DFT results

NiCu4Ag2In2 [C2/m] / PBEsol / frequency of the lowest Γ-point optical mode (negative values denote imaginary frequencies) 66.33 1/cm
tetragonal Hg₂SeS [P4̄m2, No. 115] / PBEsol / atomic volume 27.1 Å3/atom
PSeCl [P21/m] / vdW-DF2 / effective mass of electrons 0.51 mₑ
rhombohedral AlCu₂Eu [R3̄m, No. 166] / HSE12s / magnetization M 1.85 μB per atom
monoclinic Sn₄Ge₄SeSTe₆ [Pm, No. 6], +1% biaxial strain parallel to (001) / PBEsol / atomic volume 27.2 Å3/atom
cubic PbCo₂V [Fm3̄m, No. 225] / PET-OMat-S (machine-learned potential) / atomic volume 14.4 Å3/atom
monoclinic SnH₂Br₂ [C2/c, No. 15] / HSE06+D3 / calculated energy gap 5.04 eV
monoclinic Ti₂S₃Se [Pm, No. 6] / N12 (remark: doubtful: it includes the strain energy of another functional's geometry) / ΔEf -1.15 eV/atom
tetragonal TaTl₂SBr₅ [I4mm, No. 107] / r2SCAN / atomic volume 31.0 Å3/atom
orthorhombic NiMg₂O₄ [Cmmm, No. 65] / MACE-MPA-0 (machine-learned potential) (remark: without LO-TO splitting) / highest-frequency Γ mode without LO–TO splitting 460 1/cm
trigonal PdPtTe₃Se [P3m1, No. 156] / PET-OMAD-S (machine-learned potential) / ΔEf -0.36 eV/atom
orthorhombic Al₂CuCo₂IrMn₂ [I222, No. 23] / SevenNet-0 (machine-learned potential) / atomic volume 12.6 Å3/atom
ZrPtSi [P63mc] / PBEsol / calculated energy gap 0.00 eV
rhombohedral In₄B₃P₆Sb [R3m, No. 160] / HSE06 / ΔEf 0.09 eV/atom
monoclinic Ga₃InFe₂Se₈ [C2, No. 5], ferromagnetic configuration / WC (remark: doubtful: it includes the strain energy of another functional's geometry) / ΔEf -0.39 eV/atom
WNI, freestanding sheet / HSE06 / mean density of states in a window of roughly ±0.2 eV centred on EF 0.241 states/eV per atom
tetragonal Ga₂PdBr₄Cl₂ [I4/mmm, No. 139] / PBEsol / crystal density 4.614 g/cm3 / ⟨dNN⟩ 2.611 Å / lattice constant a 7.066 Å / cell length c 9.174 Å / mean distance between the gallium site and the 12 closest atoms 3.439 Å
orthorhombic Na₃KI₄ [Cmmm, No. 65] / HSE06 / calculated direct gap Eg,dir 4.561 eV
orthorhombic Co₅Mo [Cmmm, No. 65], +1.5% biaxial strain parallel to (100) / PBEsol+DMFT / maximum long-time d-shell magnetic moment in the paramagnetic phase 0.585 Bohr magnetons / maximum short-time (τ = 0) d-shell moment 1.782 Bohr magnetons / quasiparticle mass enhancement 1/Z 1.871
tetragonal Co₂AgTi [P4/mmm, No. 123] / PBEsol / frequency of the lowest Γ-point optical mode (negative values denote imaginary frequencies) 114.7 1/cm
WCoPt2 [I4/mmm], spins ferromagnetic / PBEsol (remark: doubtful: the average over energy may be far from the value at the Fermi level itself, and can even change the other way) / mean density of states in a window of roughly ±0.4 eV centred on EF 1.057 states/eV per atom
triclinic C₆H₃I₂NSe₃ [P1̄, No. 2], +3% strain along [010], no Poisson relaxation / optPBE-vdW / calculated direct gap Eg,dir 0.489 eV
rhombohedral V₂PSe₂ [R3̄m, No. 166] / r2SCAN+D3(BJ) (remark: doubtful: it includes the strain energy of another functional's geometry) / ΔEf -0.71 eV/atom
tetragonal Sn₅CoU [P4/mmm, No. 123] / r2SCAN / mean density of states in a window of roughly ±0.2 eV centred on EF 0.730 states/eV per atom / near-EF spin polarization 40.25 % / max. atomic spin moment ms 2.489 Bohr magnetons
tetragonal CuNa₅O₂Te [P4/mmm, No. 123] / DD-r2SCANH / calculated energy gap 3.65 eV
tetragonal MoZr₂Ca [P4/mmm, No. 123] / RPA@r2SCAN / ΔEf 0.19 eV/atom
tetragonal Pd₈Te [I4/mmm, No. 139], +2.25% strain along [110], no Poisson relaxation / PBEsol / mean density of states in a window of roughly ±0.2 eV centred on EF 1.065 states/eV per atom / strain energy Es 4.760 meV/atom / σ (uniaxial, tension positive) 4.411 GPa
orthorhombic monochlorogermane (GeH₃Cl) [Cmc2₁, No. 36], under 4 GPa / DD-r2SCANH / calculated direct gap Eg,dir 7.285 eV
Ba7Y3O2 [Cmmm] / MACE-MPA-0 (machine-learned potential) / atomic volume 38.4 Å3/atom
cubic strontium dioxide (SrO₂) [Pa3̄, No. 205] / vdW-DF-C09 / reciprocal of the direction-averaged inverse hole effective mass 1.535 mₑ
α-KrF2 [I4/mmm], at 1 GPa / r2SCAN+D3(BJ) / effective mass of electrons 1.01 mₑ
HfPt2Al [Fm-3m] / r2SCAN+SOC / mean density of states in a window of roughly ±0.2 eV centred on EF 0.502 states/eV per atom / average vF 6.504 10⁵ m/s